Calculated properties

With r2SCAN+rVV10 with HSE06 band edges, we obtain for the AgInS2(101) (I-42d)/LaP(100) (Fm-3m) heterojunction a ΔEv (film relative to the substrate) of -1.10 eV and a ΔEc (film relative to the substrate) of 0.28 eV.
Calculations on the interface between Au3In and Cd2SeTe(110) with r2SCAN with HSE06 band edges (remark: this method failed its lab check) yield a barrier height ΦBn of 0.15 eV and a barrier height ΦBp of 0.94 eV.
With r2SCAN+rVV10 with HSE06 band edges, we obtain for the LaCuOS(001) (P4/nmm)/AlO2H(100) (Pnma) heterojunction a ΔEv (film relative to the substrate) of 3.51 eV and a ΔEc (film relative to the substrate) of -1.48 eV.
Calculations on the interface between LaZn and 3C-SiC(001) with r2SCAN with HSE06 band edges (remark: this method failed its lab check) yield a barrier height ΦBn of 0.38 eV and a barrier height ΦBp of 1.84 eV.
With r2SCAN with HSE06 band edges, we obtain for Ir3Sc on an amorphous HfSiO4 substrate (remark: a learned potential made the glass; doubtful) a barrier height ΦBp of 4.453 eV.
Calculations on As in place of Si at the interface of IrSi(001) on Si(111) (0.65×10¹⁴ per cm²) with r2SCAN (remark: an idealized interface; this method failed its lab check) yield a change in electron barrier height upon doping of -0.25 eV.
Calculations on AlN(10-10) (P6_3mc) grown on TiN(100) (Fm-3m) with r2SCAN+rVV10 (remark: an idealized interface; this method failed its lab check) yield a static (relaxed-ion) inverse interfacial capacitance of -1.6 m²/F and a static EOT adder with relaxed ions of -0.6 Å.
With r2SCAN+rVV10, we obtain for P4mm BaTiO3(100) on P63/mmc MoS2(0001) a work of separation W_sep of 0.51 J m-2 and a minimum interfacial distance of 2.86 Å.
With r2SCAN+rVV10, we obtain for Pt(001) on LiYF4(101) (scheelite structure) (remark: this method failed a lab check: a work of adhesion's change between two substrates) a work of separation W_sep of 0.54 J m-2, a work of adhesion (lesser of the work of separation and twice the metal surface energy) of 0.54 J m-2 and a Young's contact angle of 142 deg.
Calculations on GdVO4(100) (I4_1/amd) grown on MoTe2(0001) (P6_3/mmc) with r2SCAN+rVV10 yield a work of separation W_sep of 0.38 J m-2, a minimum interfacial distance of 3.11 Å and an interfacial dipole energy of 0.11 eV.
With HSE06, we obtain for Ni_Ti substitutional defect at the C54 TiSi2(010)/Si(001) interface (1.35 x 10^14 cm^-2) (remark: another sort of site lies lower; an idealized interface; the same calculation in r2SCAN failed its lab check) a change in electron barrier height upon doping of 0.13 eV.
Calculations on the MoTe2(0001) (P6_3/mmc)/In6WO12(0001) (R-3) heterojunction with r2SCAN+rVV10 with HSE06 band edges yield a ΔEv (film relative to the substrate) of 2.38 eV and a ΔEc (film relative to the substrate) of -0.14 eV.
With r2SCAN+rVV10, we obtain for NbAu2(11-20) (P6/mmm) grown on Se(10-10) (P3_121) (remark: this method failed a lab check: work of separation) a work of separation W_sep of 2.14 J m-2.
With r2SCAN+rVV10, we obtain for PdCoO2(01-12) (R-3m) grown on Sr2Nb5O9(001) (P4/mmm) a work of separation W_sep of 1.71 J m-2, a minimum interfacial distance of 2.04 Å and a ΔΦ (film relative to the substrate) of 2.22 eV.
With r2SCAN+rVV10, we obtain for Mo(110) on MgWO4(−111) (wolframite structure) an interface distance d_int of 1.68 Å.
Calculations on NbRh3(100) (Pm-3m) on top of Si(100) (Fd-3m) with r2SCAN+rVV10 with HSE06 band edges (remark: this method failed a lab check: a barrier's change between two metals on one substrate) yield a barrier height ΦBn of 0.67 eV and a barrier height ΦBp of 0.45 eV.